GGA-PBEsol predicts that O segregant at the Ta-terminated Ir(111)/WC-type TaN(0001) coincidence interface (A = 1.02 nm² per solute, coincidence lattice of 16:13 surface meshes, azimuthal rotation 13.9°, TaN strained by 2.7% and 2.7%) (remark: not checked against measurements; an idealized interface, with no sites tried inside the TaN) has a segregation energy from a substitutional site in bulk Ir (negative if bound) (most stable site) of -4.56 eV.

a collision-limit estimate on r2SCAN-D4//PBE0-D3(BJ) gives the gas-phase reaction [TaI5]2 → 2 TaI5 (remark: not checked against measurements; at the collision or kT/h limit) a log10 of an upper bound on the high-pressure rate constant in s⁻¹ (200 °C) of 13.0 and a log10 of an upper bound on the high-pressure rate constant in s⁻¹ (300 °C) of 13.1.

harmonic transition-state theory on r2SCAN+rVV10//rev-vdW-DF2 gives the surface reaction SiH2Cl2(ads) → SiH2Cl(ads) + Cl(ads) on ScSi(010) with mixed Sc/Si termination (c < a < b) (remark: the same calculation in rev-vdW-DF2 missed its lab check on barriers; the program warned about an electronic state; it probably has a faster way to split; no saddle was found on the path) a log10 of the backward rate constant in s⁻¹ (300 °C, per site at unit coverages) of 5.3.

harmonic transition-state theory on RPBE//rev-vdW-DF2 predicts that the reaction CH* → C* + H* on Si-terminated PtSi(011) (axes b < a < c) (remark: the surface itself rearranges) has a log10 of the forward rate constant in s⁻¹ (200 °C) of -8.9, a log10 of the forward rate constant in s⁻¹ (300 °C) of -5.0, a log10 of the forward rate constant in s⁻¹ (400 °C) of -2.3 and a log10 of the backward rate constant in s⁻¹ (300 °C, per site at unit coverages) of -0.4.

PBE0-D3(BJ)/SMD//B3LYP-D4 gives the aqueous cleavage of the Si-N bond of Si(NH2)3-N(SiH3)2 (a cluster model of silicon nitride) by water (helped by NH4⁺) (3 extra explicit H2O, [etchant] = 1 M, associative pathway) (remark: this method missed its lab check; probably overstates the barrier, as another protonated group would leave first; another path, with a much lower barrier, may be taken instead; ωB97M-V's Si-N barriers are far below those from measured etch rates) a Gibbs energy barrier at 25 °C (largest rise from the reactants or any minimum reached first) of 75.7 kJ/mol and a log10 of the Eyring rate per bond in s⁻¹ (25 °C, 1 mol/L of etchant) of -0.5.

r2SCAN + T-matrix and Boltzmann transport gives a Se substitutional on N in wurtzite AlN (1×10²⁰ cm⁻³ of defects in the -1 charge state, neglecting phonon-carrier scattering) (remark: this method missed its lab check on dopants that give free carriers; the defect's scattering is probably a little low) a lattice thermal conductivity at 300 K (perpendicular to c) of 116 W/(m K) and a lattice thermal conductivity at 300 K (along c) of 114 W/(m K).

r²SCAN gives a Ti substitutional on Al in C16 Al2Cu (remark: not checked against measurements) a lowest principal value of the elastic dipole (positive if it expands the crystal) of -1.8 eV, a middle principal value of the elastic dipole (positive if it expands the crystal) of 1.1 eV and a highest principal value of the elastic dipole (positive if it expands the crystal) of 1.2 eV.

r2SCAN+rVV10 gives Mo(CO)6 adsorbed on a full inhibitor layer of pivalic acid (bound by tBuCOOH + OH* → C5H9O2* + H2O; 3.6 per nm²), less one molecule per cell, on amorphous Al2O3 with 7.2 OH per nm² (1.11 nm² cell) (remark: not checked against measurements; one patch of a glass that a learned potential made; the slab has a lower form) a molecular adsorption energy (negative if bound) of -0.52 eV.

r2SCAN with HSE06 band edges + a hydrogenic model with r2SCAN's band mass gives a H substitutional on N in wurtzite InN (P63mc) (remark: an unsure finite-size correction; this method missed its lab check) a transition level above valence band (+2/+1) of 0.66 eV, a transition level below conduction band (+2/+1) of 0.02 eV, a transition level above valence band (+1/0) of 0.67 eV and a transition level below conduction band (+1/0) of 0.01 eV.

HSE gives a Mg substitutional on Si in 4H-CSi (P63mc) (4H polytype, charge +1, spin 3/2, on the quasi-cubic site of Si, about C3v symmetry, nucleus: C with 4 Si at 1.88 to 1.90 Å, 2.93 Å from the atom with the most spin, mean of 3 alike) an isotropic ¹³C hyperfine coupling a of 3.95 MHz, an axial ¹³C hyperfine coupling b (A∥ = a + 2b) of 1.94 MHz, a net spin on the atom (in its Voronoi cell) of 0.051 electrons, a net s spin on the atom (in its PAW sphere) of 0.003 electrons and a net p spin on the atom (in its PAW sphere) of 0.031 electrons.

r²SCAN predicts that amorphous In2O3 with one added Li atom (defect charge +1, E_F at mid-gap, mean over cells (lowest-energy site in each)) (remark: not checked against measurements; a learned potential made the glass) has a solution energy (against bulk Li) of -3.46 eV and a solution energy (against a free Li atom) of -5.03 eV.

transition-state theory on HSE06-D3(BJ)//r2SCAN+rVV10 predicts that the reaction MoOF3* + H2 → MoHOF2* + HF on methylated amorphous SiO2 (a model of SiOCH), with 2.8 Si-CH3 and 1.4 OH per nm², carrying the product of O-H* + MoOF4 → O-MoOF3* + HF (1.45 nm² cell, gas at 10 Pa) (remark: not checked against measurements; one patch of a glass that a learned potential made; the reference surface relaxed to a lower form; the slab may have a lower form) has a Arrhenius activation energy of the reaction from the adsorbed state (250 °C) of 1.57 eV, a log10 of the rate constant of the reaction from the adsorbed state in s⁻¹ (250 °C) of -3.9, a log10 of the reverse rate constant in s⁻¹ (250 °C) of 3.7, a Arrhenius activation energy of desorption of the gaseous product (250 °C) of 0.46 eV, a log10 of the rate constant of desorption of the gaseous product in s⁻¹ (250 °C) of 11.3 and a log10 of the reaction probability per collision (250 °C) of -17.6.